| formula | space group | system | method | remark | result |
|---|---|---|---|---|---|
| W2MoO9 | Cmmm | +3.6% biaxial strain in the (001) plane, other dimensions held | DFT (PBE) | - | mean nearest-neighbour distance 1.944 Å; distance from oxygen to the closest atom in its first coordination shell 1.915 Å; d_max from O to its first coordination shell 1.976 Å |
| tetragonal ZnPd2Ni | P4/mmm | on the lattice of NiCu2Zn | DFT (PBEsol) | - | mean nearest-neighbour distance 2.502 Å; mean Pd-site bond distance (CN = 12) 2.526 Å |
| orthorhombic CuPtCoTi | Pmmm | on the lattice of TiCoPtAl | DFT (PBEsol) | - | mean nearest-neighbour distance 2.599 Å; mean Cu-site bond distance (CN = 12) 2.678 Å |
| tetragonal VWCrO6 | P-421m | +2.4% biaxial strain in the (001) plane, other dimensions held | DFT (PBEsol) | - | mean nearest-neighbour distance 1.960 Å; distance from tungsten to the closest atom in its first coordination shell 1.933 Å; d_max from W to its first coordination shell 1.987 Å |
| alpha-quartz GeO2 | P3221 | - | DFT (PBEsol) | doubtful | mean nearest-neighbour distance 1.752 Å; closest interatomic contact involving germanium 1.752 Å |
| trigonal AlGaNAs | P3m1 | +4.5% shear strain between [0001] and [1-100] | DFT (PBE) | - | mean nearest-neighbour distance 2.074 Å; distance from arsenic to the closest atom in its first coordination shell 2.363 Å; d_max from As to its first coordination shell 2.476 Å |
| hexagonal Al3LuC3 | P63/mmc | on the lattice of ScAl3C3 | DFT (r2SCAN) | - | mean nearest-neighbour distance 2.051 Å; mean Lu-site bond distance (CN = 6) 2.460 Å |
| CdHgAsBr | R3m | on the lattice of CdHgAsCl | DFT (PBE) | - | mean nearest-neighbour distance 2.654 Å; mean Br-site bond distance (CN = 4) 2.976 Å |
| HfZr3N4 | C2/m | +2.4% uniaxial strain along [100], other dimensions held | DFT (PBEsol) | - | mean nearest-neighbour distance 2.260 Å; distance from hafnium to the closest atom in its first coordination shell 2.234 Å; d_max from Hf to its first coordination shell 2.298 Å |
| chalcopyrite ZnSiAs2 | I-42d | on the lattice of ZnGeAs2 | DFT (PBEsol) | - | mean nearest-neighbour distance 2.425 Å; mean Si-site bond distance (CN = 4) 2.406 Å |
| rhombohedral Ge3Si3N8 | R3 | +4.5% shear strain between [0001] and [11-20] | DFT (PBEsol) | - | mean nearest-neighbour distance 1.765 Å; distance from silicon to the closest atom in its first coordination shell 1.726 Å; d_max from Si to its first coordination shell 1.790 Å |
| alumotantite (TaAlO4) | - | +2% uniaxial strain along [010], other dimensions held | DFT (PBEsol) | - | mean nearest-neighbour distance 1.901 Å; distance from tantalum to the closest atom in its first coordination shell 1.928 Å; d_max from Ta to its first coordination shell 2.097 Å |
| orthorhombic Ni3Pt4Fe3Mn2 | Amm2 | +3% uniaxial strain along [001], other dimensions held | DFT (PBE) | - | mean nearest-neighbour distance 2.640 Å; distance from platinum to the closest atom in its first coordination shell 2.644 Å; d_max from Pt to its first coordination shell 2.773 Å |
| tetragonal InBaSb | I41md | on the lattice of BaInAs | DFT (PBEsol) | - | mean nearest-neighbour distance 2.972 Å; mean Sb-site bond distance (CN = 3) 2.722 Å |
| chrysoberyl (Al2BeO4) | - | +2.25% shear strain between [001] and [100] | DFT (PBE) | - | mean nearest-neighbour distance 1.704 Å; distance from oxygen to the closest atom in its first coordination shell 1.577 Å; d_max from O to its first coordination shell 1.915 Å |
| Ga3AlP3As | Cm | +3% biaxial strain in the (001) plane, other dimensions held | DFT (PBE) | - | mean nearest-neighbour distance 2.432 Å; distance from phosphorus to the closest atom in its first coordination shell 2.398 Å; d_max from P to its first coordination shell 2.456 Å |
| trigonal ZnMgSe2 | P3m1 | +1.6% biaxial strain in the (0001) plane, other dimensions held | DFT (PBEsol) | - | mean nearest-neighbour distance 2.495 Å; distance from magnesium to the closest atom in its first coordination shell 2.552 Å; d_max from Mg to its first coordination shell 2.603 Å |
| SnZnBr6 | - | free-standing 2D crystal | DFT (PBEsol) | - | mean nearest-neighbour distance 2.604 Å; thickness d from the bottommost to the topmost atom 3.023 Å; a 6.576 Å; mean Sn-site bond distance (CN = 6) 2.625 Å |
| cubic Al3S4 | Fd-3m | +1.12% shear strain between [001] and [110] | DFT (PBEsol) | - | mean nearest-neighbour distance 2.329 Å; distance from aluminum to the closest atom in its first coordination shell 2.290 Å; d_max from Al to its first coordination shell 2.431 Å |
| orthorhombic GaInSe2 | I222 | on the lattice of InGaTe2 | DFT (PBE) | - | mean nearest-neighbour distance 2.770 Å; mean Se-site bond distance (CN = 2) 2.589 Å |
| orthorhombic TaOS | Pmn21 | on the lattice of TaOSe | DFT (PBEsol) | - | mean nearest-neighbour distance 2.099 Å; mean S-site bond distance (CN = 3) 2.502 Å |
| pyrophanite (TiMnO3) | R-3 | +2% uniaxial strain along [0001], other dimensions held | DFT (PBEsol) | - | mean nearest-neighbour distance 1.930 Å; distance from manganese to the closest atom in its first coordination shell 2.083 Å; d_max from Mn to its first coordination shell 2.235 Å |
| cuprite (Cu2O) | - | +2.4% biaxial strain in the (111) plane, other dimensions held | DFT (PBE) | - | mean nearest-neighbour distance 1.894 Å; distance from copper to the closest atom in its first coordination shell 1.891 Å; d_max from Cu to its first coordination shell 1.897 Å |
| trigonal GaSc2N3 | P-3m1 | -2.4% uniaxial strain along [11-20], other dimensions held | DFT (PBEsol) | - | mean nearest-neighbour distance 2.157 Å; distance from nitrogen to the closest atom in its first coordination shell 2.121 Å; d_max from N to its first coordination shell 2.222 Å |
| tetragonal Au3Co2Fe2 | I4mm | on the lattice of Fe2Co2Ni3 | DFT (PBE) | - | mean nearest-neighbour distance 2.411 Å; mean Au-site bond distance (CN = 12) 2.586 Å |
| LaSb2 | Cmcm | +1% biaxial strain in the (001) plane, other dimensions held | DFT (PBEsol) | - | mean nearest-neighbour distance 3.174 Å; distance from lanthanum to the closest atom in its first coordination shell 3.243 Å; d_max from La to its first coordination shell 3.694 Å |
| rhombohedral VCl3 | R-3 | +1.5% biaxial strain in the (0001) plane, other dimensions held | rVV10 | not the ground state | mean nearest-neighbour distance 2.401 Å; distance from chlorine to the closest atom in its first coordination shell 2.401 Å; d_max from Cl to its first coordination shell 2.403 Å |
| trigonal Al3PAs2 | P3m1 | on the lattice of Ga3PAs2 | DFT (PBE) | - | mean nearest-neighbour distance 2.434 Å; mean Al-site bond distance (CN = 4) 2.453 Å |
| orthorhombic Sn3HfO8 | C222 | -2.25% biaxial strain in the (001) plane, other dimensions held | DFT (r2SCAN) | - | mean nearest-neighbour distance 2.023 Å; distance from hafnium to the closest atom in its first coordination shell 2.025 Å; d_max from Hf to its first coordination shell 2.092 Å |
| cubic Ga4ZnMgO8 | F-43m | on the lattice of MgZnAl4O8 | DFT (PBEsol) | - | mean nearest-neighbour distance 1.910 Å; mean Ga-site bond distance (CN = 6) 1.947 Å |
| TiVMn2B2 | Fmm2 | +3% shear strain between [010] and [100] | DFT (PBEsol) | - | mean nearest-neighbour distance 2.179 Å; distance from vanadium to the closest atom in its first coordination shell 2.207 Å; d_max from V to its first coordination shell 2.826 Å |
| Mg2SnSiN4 | I-4 | -3% biaxial strain in the (001) plane, other dimensions held | DFT (PBEsol) | - | mean nearest-neighbour distance 1.851 Å; distance from nitrogen to the closest atom in its first coordination shell 1.741 Å; d_max from N to its first coordination shell 1.741 Å |